Computed values

We ran HSE06 ΔSCF on r²SCAN geometries on a hydroxyl's O at interstitial H (charge -1; with two electrons trapped on metals) in amorphous oxide of Ga and Zn in the atomic ratio 1:1 (remark: a learned potential made the glass; without the cell's charged background, about 0.2 eV higher per unit of positive charge; some sites may ionize in a larger cell; most sites include a lasting rearrangement of the glass) and found that its O 1s core-level shift (CLS) averaged over the 6 sites with 3 Zn as bonded neighbours and referenced to the mean O binding energy in the defect-free film is 0.60 eV.
When an O atom (bonded to 4 In at 2.17 to 2.23 Å) in In-Ga-Zn oxide (amorphous, 3:2:1 metal atomic ratio) (quenched sample no. 8, free of defects) is calculated with LAK on r²SCAN geometries (remark: such values missed their lab check; a learned potential made the glass), the ¹⁷O QCC (C_Q) is -2.01 MHz.
When an O atom (neighbours Zn at 2.00 Å (which has 5 O), Zn at 2.02 Å (4 O), Zn at 2.16 Å (5 O), In at 2.18 Å (5 O); 2.75 Å from the defect) at an O vacancy (charge 0; the missing O was bonded to 3 In; nearest metals In at 1.8 Å, In at 1.9 Å, In at 2.2 Å, Zn at 3.4 Å and Zn at 3.5 Å) in amorphous In-Zn oxide (In:Zn = 5:1) (1 eV broadening, energy scale calibrated to ZnO's measured peak) is calculated with r²SCAN with half a core hole (remark: not checked against measurements; a learned potential made the glass; it may ionize in a larger cell; includes a lasting rearrangement of the glass), the σ_peak (O K-edge absorption, 1st of 3 peaks) is 1.21 Mb, the O K-edge XANES peak height (absolute cross section, 2nd of 3 peaks) is 1.03 Mb and the oxygen K-edge X-ray absorption cross section at peak 3 of 3 is 0.70 Mb.
We ran r²SCAN on zinc blende AlN with Mg on 25% of the cation sites and Hf on 25% of the cation sites (stress-free, one quasi-random Al24Mg12Hf12N48 cell) (remark: not checked against measurements) and found that its ΔE relative to wurtzite is 36.8 meV per formula unit.
When 2H-phase MoSe2 (P63/mmc) with 2.08% I-for-Se substitution (dopant concentration 6.7×10²⁰ cm⁻³) (bulk layered compound, periodic impurities in the neutral charge state, lattice vectors from r2SCAN+rVV10 before doping, SOC off) is calculated with r²SCAN on r²SCAN+rVV10 geometries (remark: not checked against measurements), the I character of the CBM is 2.6 % and the spin splitting at the bottom of the conduction band (E_minority − E_majority) is 0.008 eV.
When a nearest-neighbor P_{Si}–V_{Si} pair in tetragonal zirconium silicate (I4_1/amd, tetragonal) (lowest formation energy configuration for each q) is calculated with HSE (remark: not checked against measurements), the relaxation volume in charge state 0 is 5.1 Å3.
We ran LDA on r²SCAN+rVV10 geometries on N impurity replacing O at the 180° DW on (010) in the polar o-phase (Pca2_1) of Hf0.5Zr0.5O2 (with the tetragonal pattern kept and the polar layers in register, cations ordered in planes that alternate along c, at -1% biaxial strain across the polar axis, charge -1, defect at (0.25, 0.75, 0.25) of the non-polar parent's cell, 3-fold O site, one defect per 53 Å² of wall) (remark: not checked against measurements; the wall slides freely from some places; the wall is held partway through a step, so it depends on the defects' spacing; uncorrected for its images' field, which can attract the wall) and found that its binding energy between defect and domain wall, E_b > 0 for attraction is 0.507 eV.
When calcium-doped Hf0.75Zr0.25O2 in the polar Pca2_1 phase, Ca on 6.25% of cation sites with compensating V_O on 3.12% of O sites (fully relaxed, single Hf23Zr7Ca2O62 SQS) is calculated with r²SCAN+rVV10, the average effective coordination number of O is 3.4 and the d_mean(O), bond length is 2.132 Å.
When RhH(PF3)3 + H2 → RhH3(PF3)3 (gas phase, oxidative addition) is calculated with r²SCAN-D4//ωB97X-D3(BJ) (remark: the same calculation in ωB97M-V missed its lab check on transition metals' reaction enthalpies), the 298 K reaction enthalpy is -60.6 kJ/mol.
When Ir on Y's site in YAG (Y3Al5O12) (Ia-3d) is calculated with HSE (remark: spin-orbit coupling matters here, and is left out; less sure for a partly filled d or f shell; a charge may not be stable; the carriers may be the host's own; the host's gap may be too narrow), the (2+/3+) triple donor level above the valence band is 0.18 eV and the (2+/3+) triple donor level below the conduction band is 6.11 eV.
When heavily Be-doped 4H-SiC (P6_3mc) with 2.78% substitution on the C sublattice (1.3×10²¹ cm⁻³) (ordered array of neutral impurities on quasi-cubic (k) sites, 4 nearest-neighbor Si, pure host's r2SCAN lattice, local symmetry 3m, spin-orbit coupling neglected) is calculated with TASK on r²SCAN geometries (remark: not checked against measurements; another form is close in energy, and other methods may prefer it), the CBM shift upon doping, with host-core alignment is 0.135 eV, the spectral weight P_Km(k) of the conduction band edge state is 94 %, the Be character of the CBM is 1.0 % and the spin splitting at the bottom of the conduction band (E_minority − E_majority) is 0.061 eV.
When a nearest-neighbor Na_{Ca}–H_{i} pair in cubic calcium fluoride (Fm-3m, cubic) (charge 0, C2v symmetry, atom: the defect's Na, with 1 H and 8 F as neighbours) is calculated with r²SCAN, the largest eigenvalue of the on-site force-constant matrix (all other atoms held fixed) is 5.71 eV/Å², the second-largest eigenvalue of the single-atom Hessian (all other atoms frozen) is 3.59 eV/Å² and the smallest eigenvalue of the on-site force-constant matrix with all other atoms held fixed is 2.08 eV/Å².
When the protolytic elimination of HBr from Ta(OH)3Br2 + H2O to form Ta(OH)4Br in the gas phase is calculated with ωB97M-V//ωB97X-D3(BJ) (remark: this method missed its lab check on transition metals' reaction enthalpies), the 298 K reaction enthalpy is 2.3 kJ/mol, the ΔG_rxn (100 °C, 1 bar) is 5.3 kJ/mol, the ΔG_rxn (200 °C, 1 bar) is 5.7 kJ/mol, the ΔG_rxn (300 °C, 1 bar) is 6.0 kJ/mol and the ΔG_rxn (400 °C, 1 bar) is 6.1 kJ/mol.
When a Sc_{Pd} center in hexagonal palladium silicide (P-62m, hexagonal) (most stable of the symmetry-inequivalent sites, chemical-potential limits from the pure elements or the onset of spontaneous vacancies, other compounds neglected) is calculated with RPBE on r²SCAN geometries (remark: not checked against measurements), the heat of solution of bulk scandium at the Pd-rich limit is -0.79 eV and the heat of solution of bulk scandium at the Si-rich limit is -1.78 eV.
We ran r²SCAN ΔSCF on r²SCAN+rVV10 geometries on a Si atom (in Cl4Si2; bonded to 2 Cl and Si, and to N of the surface; one of 2 alike) of reacted Si2Cl6 (split into Cl4Si2 (on Al and N) and 2 × Cl (on Al)) on bare AlN (10-10) substrate (coverage = 1.08/nm2) (remark: its lab check passed, but had no case like this; other products may be lower) and found that its Si 2p3/2 binding energy (referenced to the vacuum level of the adsorbate-free surface, calibrated to one measured line) is 107.53 eV.
When the protolysis CrO2Cl2 + (CH3)2NNH2 → CrO2(CH3N(CH3)NH)Cl + HCl (gas phase) is calculated with r²SCAN-D4//ωB97X-D3(BJ) (remark: the same calculation in ωB97M-V missed its lab check on activation energies; part of the path wasn't followed, so the barrier may be higher), the singlet TS enthalpy relative to isolated reactants (T = 298 K) is 8.8 kJ/mol.